Simulation summary

1. Na₂NiAlO₄ [P2/m, monoclinic]: HSE calculated least direct gap 2.13 eV
2. KGaAsH [P3m1, trigonal]: HSE calculated least direct gap 1.89 eV, calculated band gap with spin-orbit coupling 1.79 eV
3. C₁₄H₁₁F₆N₂OP [P1̄, triclinic]: r²SCAN+rVV10 calculated least direct gap 2.32 eV
4. C₁₄H₁₂Cl₆Si₂ [P1̄, triclinic]: HSE calculated least direct gap 5.15 eV, calculated band gap with spin-orbit coupling 5.14 eV
5. CuScOS [P4/nmm, tetragonal]: HSE calculated least direct gap 2.66 eV, calculated band gap with spin-orbit coupling 2.65 eV
6. CsCaIBr₂ [I4/mcm, tetragonal]: HSE calculated least direct gap 5.59 eV, calculated band gap with spin-orbit coupling 5.35 eV, calculated least direct gap with spin-orbit coupling 5.35 eV
7. RbAuI₂Br₆ [P1̄, triclinic]: r²SCAN+rVV10 calculated least direct gap 1.10 eV, calculated band gap with spin-orbit coupling 0.94 eV
8. löllingite (iron diarsenide): r²SCAN calculated least direct gap 0.67 eV
9. KNaMn₂F₆ [Cm, monoclinic]: HSE calculated least direct gap 5.12 eV
10. Rb₃K₂TlF₆ [C2/m, monoclinic]: HSE calculated least direct gap 5.45 eV, calculated band gap with spin-orbit coupling 5.16 eV, calculated least direct gap with spin-orbit coupling 5.16 eV
11. cadmium hexafluorozirconate (CdZrF₆) [Fm3̄m, cubic]: GW (G0W0 from r²SCAN) calculated least direct gap 10.72 eV, quasiparticle weight at valence top 0.81, quasiparticle weight at conduction bottom 0.88, calculated band gap with spin-orbit coupling 10.14 eV, calculated least direct gap with spin-orbit coupling 10.71 eV
12. Sr(IO3)2 [P-1]: HSE calculated least direct gap 5.11 eV, calculated band gap with spin-orbit coupling 4.95 eV, calculated least direct gap with spin-orbit coupling 5.05 eV
13. Fr₃FeH₆ [Fm3̄m, cubic]: r²SCAN calculated least direct gap 0.70 eV, calculated band gap with spin-orbit coupling 0.65 eV
14. BaCaSc₂F₁₀ [I4/mmm, tetragonal]: HSE calculated least direct gap 8.59 eV, calculated band gap with spin-orbit coupling 8.56 eV
15. LiCeCuS3 [P21/m]: HSE calculated least direct gap 1.18 eV, calculated band gap with spin-orbit coupling 1.01 eV
16. Fe₄O₅F₃ [P1̄, triclinic]: HSE calculated least direct gap 1.47 eV